Task: estimate the r²SCAN+U result for Sr2LaMn2O7 [I4/mmm].
Answer: O 2p PDOS per atom integrated over occupied states 5.1 and centre of gravity of the occupied O 2p states with respect to the Fermi energy -3.70 eV

Q: What does r2SCAN give for Au2Ca2InMg3 [Cm, no. 8]?
A: The Au 5d PDOS per atom integrated over occupied states is 9.8, the centre of gravity of the occupied Au 5d states with respect to the Fermi energy is -5.11 eV, the In 5s PDOS per atom integrated over occupied states is 1.6, the centre of gravity of the occupied In 5s states with respect to the Fermi energy is -5.50 eV, the In 5p PDOS per atom integrated over occupied states is 3.2 and the centre of gravity of the occupied In 5p states with respect to the Fermi energy is -2.23 eV.

Task: estimate the r²SCAN+rVV10 result for NbSeTe [P3m1, no. 156].
Answer: Se 4p PDOS per atom integrated over occupied states 4.3 and centre of gravity of the occupied Se 4p states with respect to the Fermi energy -3.60 eV

Task: estimate the r²SCAN+rVV10 result for Ba7SbSe5 [Cmcm, no. 63].
Answer: Se 4p PDOS per atom integrated over occupied states 5.5 and centre of gravity of the occupied Se 4p states with respect to the Fermi energy -3.32 eV

Task: estimate the r2SCAN result for InPPd3 [P1, no. 1].
Answer: P 3p PDOS per atom integrated over occupied states 3.5 and centre of gravity of the occupied P 3p states with respect to the Fermi energy -4.65 eV

Q: What does r2SCAN give for In2NOSc6 [Fm-3m, no. 225]?
A: The O 2p PDOS per atom integrated over occupied states is 5.0, the centre of gravity of the occupied O 2p states with respect to the Fermi energy is -6.91 eV, the N 2p PDOS per atom integrated over occupied states is 4.2 and the centre of gravity of the occupied N 2p states with respect to the Fermi energy is -4.77 eV.

Q: What does r2SCAN give for Cu2GaLaP [I4mm, no. 107]?
A: The Ga 4s PDOS per atom integrated over occupied states is 1.2, the centre of gravity of the occupied Ga 4s states with respect to the Fermi energy is -6.84 eV, the Ga 4p PDOS per atom integrated over occupied states is 2.4, the centre of gravity of the occupied Ga 4p states with respect to the Fermi energy is -2.85 eV, the P 3p PDOS per atom integrated over occupied states is 3.8 and the centre of gravity of the occupied P 3p states with respect to the Fermi energy is -4.07 eV.

Task: estimate the r2SCAN result for C15 Laves phase TaV2.
Answer: Ta 5d PDOS per atom integrated over occupied states 4.0, centre of gravity of the occupied Ta 5d states with respect to the Fermi energy -1.36 eV, V 3d PDOS per atom integrated over occupied states 4.0 and centre of gravity of the occupied V 3d states with respect to the Fermi energy -1.12 eV

Task: estimate the r2SCAN result for Mg3Rh4Ga [P4/mmm].
Answer: Rh 4d PDOS per atom integrated over occupied states 8.7, centre of gravity of the occupied Rh 4d states with respect to the Fermi energy -1.95 eV, Ga 4s PDOS per atom integrated over occupied states 1.2, centre of gravity of the occupied Ga 4s states with respect to the Fermi energy -6.92 eV, Ga 4p PDOS per atom integrated over occupied states 2.4 and centre of gravity of the occupied Ga 4p states with respect to the Fermi energy -3.38 eV

Q: What does r2SCAN give for Sr2LaIrO6 [R-3]?
A: The O 2p PDOS per atom integrated over occupied states is 5.0 and the centre of gravity of the occupied O 2p states with respect to the Fermi energy is -3.39 eV.

Q: What does r²SCAN+rVV10 give for C4H9NO3 [P2_12_12_1, no. 19]?
A: The C 2p PDOS per atom integrated over occupied states is 2.5, the VBM-referenced center of mass of the occupied C 2p partial DOS is -4.68 eV, the H 1s PDOS per atom integrated over occupied states is 0.6, the VBM-referenced center of mass of the occupied H 1s partial DOS is -5.25 eV, the O 2p PDOS per atom integrated over occupied states is 4.7 and the VBM-referenced center of mass of the occupied O 2p partial DOS is -2.68 eV.

Q: What does r²SCAN+U+rVV10 give for Cl6NaTl2V [C2/m, no. 12]?
A: The Tl 6s PDOS per atom integrated over occupied states is 2.0, the VBM-referenced center of mass of the occupied Tl 6s partial DOS is -3.43 eV, the Tl 6p PDOS per atom integrated over occupied states is 0.7, the V 3d PDOS per atom integrated over occupied states is 3.4, the VBM-referenced center of mass of the occupied V 3d partial DOS is -1.84 eV and the Cl 3p PDOS per atom integrated over occupied states is 5.5.